1. titanium molybdenum silicide (Ti3MoSi4) [#6]: r²SCAN+rVV10 (remark: doubtful: it includes the strain energy of another functional's geometry) ΔE_f -0.67 eV/atom